First-principles data

Q: What does SevenNet-0+D3(BJ) (machine-learned potential) give for Be2ZnCd3S6 (space group P1)?
A: The frequency of the lowest Γ-point optical mode (negative values denote imaginary frequencies) is 51.90 cm⁻¹.

Task: estimate the PBEsol result for Sr₂PbTiO₆ (space group P4mm, no. 99) (uniaxial strain ε = +0.5% along [100]).
Answer: harmonic mean of the directional hole effective masses 1.422 m_e

Task: estimate the SevenNet-l3i5 (machine-learned potential) result for MgZnGe2O6 (space group R3).
Answer: G_Hill 70.57 GPa, E_VRH 184.7 GPa, c11 316.5 GPa, c12 133.6 GPa, c13 78.63 GPa and c33 254.7 GPa

Q: What does PBE+U give for AgCu₂VO₄ (space group C2/c, no. 15)?
A: The net magnetization is 0.00 μB per atom.